SiClI⁻(g) → SiCl(g) + I⁻(g) by ωB97M-V//ωB97X-D3(BJ) (remark: not checked against measurements) -> E$_{diss}$ at 0 K 1.42 eV
SiHBrI⁺ + H dissociation pathway of isolated SiH$_{2}$BrI⁺ by ωB97M-V//ωB97X-D3(BJ) (remark: not checked against measurements) -> E$_{diss}$ at 0 K 1.55 eV
the gas-phase dissociation TiF(NMe2)⁻ → Ti(NMe2)⁻ + F by ωB97M-V//ωB97X-D3(BJ) (remark: not checked against measurements) -> E$_{diss}$ at 0 K 6.38 eV
formation of the I⁺ fragment ion from gaseous VI$_{4}$⁺ by neutral loss of VI$_{3}$ by ωB97M-V//ωB97X-D3(BJ) (remark: not checked against measurements; unsure, as CCSD(T) disagrees; includes a large, rough spin-orbit shift; the double hybrid and the other functionals disagree) -> E$_{diss}$ at 0 K 3.14 eV
gas-phase dissociation IrCp(C2H4)(CO)⁻ → IrCp(CO)⁻ + C2H4 by ωB97M-V//ωB97X-D3(BJ) (remark: not checked against measurements; the ion is at best metastable; a dipole-bound anion wouldn't show in this basis) -> E$_{diss}$ at 0 K 0.65 eV
gas-phase dissociation RhCp(NCMe)⁻ → Rh(NCMe)⁻ + Cp, NCMe: acetonitrile by ωB97M-V//ωB97X-D3(BJ) (remark: not checked against measurements; spin-contaminated; a ground state's spin is unsure) -> E$_{diss}$ at 0 K 2.81 eV
the gas-phase dissociation RhClBr2⁻ → RhClBr⁻ + Br by ωB97M-V//ωB97X-D3(BJ) (remark: not checked against measurements; a ground state's spin is unsure) -> E$_{diss}$ at 0 K 2.24 eV
gas-phase dissociation Rh(EtCp)⁺ → Rh⁺ + EtCp by ωB97M-V//ωB97X-D3(BJ) (remark: not checked against measurements; an atom's spin-orbit lowering may be too small) -> E$_{diss}$ at 0 K 4.05 eV